Calculated properties

single Cl atom adsorbed on the bcc Mo(110) surface in each periodic cell, slab supercell with a 112 Å² surface area per side / r2SCAN / average Mo-Cl bonding distance, added atoms to substrate atoms: 2.55 Å
A15-type Mo₃Si(100) with mixed Mo/Si termination and a single Cl adatom per supercell, slab supercell with a 95 Å² surface area per side / r2SCAN / average Mo-Cl bonding distance, added atoms to substrate atoms: 2.49 Å